| Crystal | Case | Theory | Remark | Result |
|---|---|---|---|---|
| OH-terminated amorphous SiO2 (4.1 OH nm⁻²) | reaction C2H5O* + H* → EtOH at a full inhibitor layer of ethanol (bound by EtOH + OH* → C2H5O* + H2O; 3.4 per nm²), 1.45 nm² surface unit cell | transition-state theory on ωB97M-V//r2SCAN+rVV10 | r2SCAN+rVV10 missed its lab check on layers' densities and losses; a lower path may exist; one patch of a glass that a learned potential made; the products lie above the transition state; the slab has a lower form | Ea(forward, 250 °C) in the Arrhenius rate law 1.64 eV; log10 of the forward rate constant in s⁻¹ at 250 °C -3.1 |
| a-Si3N4 with 4.3 NH2/nm² and 4.3 NH/nm² | reaction C3H8Cl2NSi* + H* → C3H9Cl2NSi at a full inhibitor layer of trichloro(propyl)silane (bound by Si(nPr)Cl3 + H* → SiC3H7Cl2* + HCl; 2.6 per nm²), 1.16 nm² surface unit cell | transition-state theory on HSE06-D3(BJ)//r2SCAN+rVV10 | r2SCAN+rVV10 missed its lab check on layers' densities and losses; its edge-sharing tetrahedra may be unusually reactive; one patch of a glass that a learned potential made; the slab has a lower form | Ea(forward, 250 °C) in the Arrhenius rate law 2.74 eV; log10 of the forward rate constant in s⁻¹ at 250 °C -13.0 |
| OH-terminated amorphous TiO2 (4.1 OH nm⁻²) | reaction BuPO3H2* → BuPO3H2 at a full inhibitor layer of butylphosphonic acid (bound by BuPO3H2 + OH* → PC4H10O3* + H2O; 3.4 per nm²), 1.46 nm² surface unit cell | transition-state theory on ωB97M-V//r2SCAN+rVV10 | r2SCAN+rVV10 missed its lab check on layers' densities and losses; from a constrained structure, not a true saddle; one patch of a glass that a learned potential made; with estimated vibrations | Ea(forward, 250 °C) in the Arrhenius rate law 0.09 eV; log10 of the forward rate constant in s⁻¹ at 250 °C 12.6 |
| OH-terminated amorphous HfO2 (6.7 OH nm⁻²) | reaction C6H9* + H* → BuCCH at a full inhibitor layer of 1-hexyne (bound by BuCCH + OH* → C6H9* + H2O; 5.0 per nm²), 1.19 nm² surface unit cell | transition-state theory on optB88-vdW//r2SCAN+rVV10 | r2SCAN+rVV10 missed its lab check on layers' densities and losses; one patch of a glass that a learned potential made; the reference surface relaxed to a lower form | Ea(forward, 250 °C) in the Arrhenius rate law 0.51 eV; log10 of the forward rate constant in s⁻¹ at 250 °C 8.7; log10(k_rev/s⁻¹) at 250 °C 5.7; common logarithm of k_des in s⁻¹ for the volatile product at 250 °C 11.1 |